Simulation summary

Ti2Sn (space group No. 194) by r²SCAN → calculated band gap 0.00 eV
Ba2MoWO8 (space group No. 82), superlattice with 1/1 periodicity by HSE12s → calculated band gap 5.85 eV
Hf4InGaC2 (space group R-3m), 2 + 2 superlattice by r²SCAN → calculated density 11.36 g cm⁻³, ⟨dNN⟩ 2.456 Å, a-axis length 3.297 Å, c-axis lattice parameter 85.95 Å, average distance from Ga to its 12 nearest neighbors 3.107 Å, average distance from In to its 12 nearest neighbors 3.213 Å
LiTlCl4 (space group No. 12) by DFT-LDA → incompressibility 24 GPa
ordered InBr0.5Cl0.5 (space group No. 47), superlattice with 3/3 periodicity by DFT-LDA → calculated band gap 0.87 eV
YLuTa2S8 (space group P2/m), 2 + 2 superlattice by HSE06+D3 → average volume per atom 23.2 Å³/atom
orthorhombic Ti3Sn by WC → density of states within about 0.4 eV of the Fermi energy 1.167 states/eV per atom
OsCoSn4 (space group I422) by GGA-PBEsol → density of states within about 0.4 eV of the Fermi energy 0.677 states/eV per atom
CrMnAsP (space group P21), 2 + 2 superlattice by HSE (remark: doubtful: it relaxed to a cell whose proportions differ from the given one's by over 8%) → calculated band gap 0.00 eV
Ag2GeSTe2 (space group No. 36) by r²SCAN → formation energy per atom -0.13 eV/atom
KRbCu2C4 (space group No. 123), superlattice with 1/1 periodicity by GGA-PBEsol → formation energy per atom 0.37 eV/atom
Ga2Se2S (space group No. 109) by B3LYP → median ħω of optical transitions 6.847 eV
TiNi2Si2 (space group No. 139) by RPA@r²SCAN → formation energy per atom -0.54 eV/atom
Nb4FeCu (space group P4/nbm), 1 + 1 superlattice by DFT-LDA → density of states within about 0.4 eV of the Fermi energy 1.072 states/eV per atom
B2 RhAl by GGA-PBEsol → average volume per atom 13.1 Å³/atom
Hf2Zr2CuZnGa2 (space group No. 166), superlattice with 2/2 periodicity by GGA-PBEsol → density of states within about 0.4 eV of the Fermi energy 0.662 states/eV per atom
In2H2SeS (space group No. 1), superlattice with 1/1 periodicity by r²SCAN+D3(BJ) → electron effective mass 0.29 m₀
Hf4Co2NiPt (space group No. 6), superlattice with 1/1 periodicity by GGA-PBEsol → calculated band gap 0.00 eV
Zr3Cd (space group Pm-3n) by revTPSS → density of states within about 0.4 eV of the Fermi energy 1.008 states/eV per atom
Ti2Ru3Bi2 (space group No. 160) by HSE → calculated band gap 0.80 eV
CaSeO4 (space group No. 88) by HSE → hole eff. mass (directional harmonic avg.) 5.237 m₀
V4C2SnGe (space group No. 187), superlattice with 1/1 periodicity by HSE (remark: doubtful: it includes the strain energy of another functional's geometry) → formation energy per atom -0.50 eV/atom
ordered Ta0.5Nb0.5Pd3 (space group No. 11), superlattice with 2/2 periodicity by MACE-MPA-0 (machine-learned potential) → average volume per atom 15.6 Å³/atom
Cs3Rb3TeSe5 (space group No. 157), superlattice with 1/1 periodicity by GGA-PBEsol → formation energy per atom -0.91 eV/atom
Mo2Ni3Pt3 (space group No. 166), superlattice with 1/1 periodicity by SCAN+rVV10 (remark: doubtful: it includes the strain energy of another functional's geometry) → formation energy per atom -0.08 eV/atom
Mg4NiPdAl2 (space group No. 187), superlattice with 1/1 periodicity by BLYP → density of states within about 0.4 eV of the Fermi energy 0.340 states/eV per atom
Ir2Rh4Al3Ga3 (space group No. 47), superlattice with 1/1 periodicity by PET-OMat-S (machine-learned potential) → average volume per atom 13.8 Å³/atom
Ru6Al5Ge (space group Cmmm) by GGA-PBEsol → calculated density 8.510 g cm⁻³, ⟨dNN⟩ 2.561 Å, a-axis length 4.216 Å, b 12.65 Å, c-axis lattice parameter 5.958 Å, average distance from Ru to its 8 nearest neighbors 2.581 Å
MgZnC (space group No. 216), superlattice with 1/1 periodicity by PBEsol+D3 → hole eff. mass (directional harmonic avg.) 0.197 m₀, G_VRH 91.59 GPa, Hill Young's modulus EH 223.5 GPa, max. Γ phonon freq. (computed cell) 442.1 cm-1, νH 0.220, polycrystalline longitudinal sound velocity 7.346 km s⁻¹
NaAgCdSeS (space group No. 156), superlattice with 1/1 periodicity by WC → formation energy per atom -0.57 eV/atom
Mg2ZrTiO6 (space group No. 146), superlattice with 1/1 periodicity by optB88-vdW → electron effective mass 2.28 m₀
Ni6CuAu (space group No. 10), superlattice with 1/1 periodicity by GGA-PBEsol → average distance from Cu to its 12 nearest neighbors 2.509 Å, average distance from Au to its 12 nearest neighbors 2.573 Å